Crystal  System  Theory  Remark  Contribution of the assigned motion to the band [%]
amorphous SiO2 with 4.1 OH per nm²  band of the Si-O stretch of OH bonded to Si (mixed with the motion of the slab's own bonds; the lower in wavenumber of 2 such; one mode per cell) at the reacting site before the step O-H* + SiPh(OMe)3 → O-SiPh(OMe)2* + MeOH, 1.5 nm² cell  r2SCAN+rVV10  one small patch, and a learned potential made the glass; less sure, as it couples to atoms that were held  76
Ru(0001), with a quarter layer of O in hcp hollows (2×2)  band of the skeletal bend at N bonded to two C and two Ru (mixed with the antisymmetric Ru-N stretch of N bonded to two C and two Ru; the lower in wavenumber of 2 such; one mode per cell) at the reacting site after the step SiMe3(NMe2) → SiMe3* + NMe2*, 1.0 nm² cell  r2SCAN+rVV10  the product may have lower forms  42
OH-terminated amorphous InGaZnO4 (6.9 OH nm⁻²)  band of the umbrella of CH3 bonded to C (2 modes per cell) at the reacting site before the step O-AlMe(OiPr)* + H2O → O-Al(OH)(OiPr)* + CH4 (earlier: AlMe2(OiPr) monomer binds at O-H and loses Me as CH4), A_cell = 1.2 nm²  r2SCAN+rVV10  one small patch, and a learned potential made the glass  75
Si(100)-(2×1) with 0.5 ML NH2 and 0.5 ML H (one of each on every dimer, NH2 all on one side of the row)  band of the rock of CH3 bonded to C (mixed with the rock of CH2 bonded to C and N; the lower in wavenumber of 2 such; 2 modes per cell) at the reacting site after the step N-H* + Hf(NEtMe)4 → N-Hf(NEtMe)3* + HNEtMe, A_cell = 1.2 nm²  r2SCAN+rVV10  the product may have lower forms  47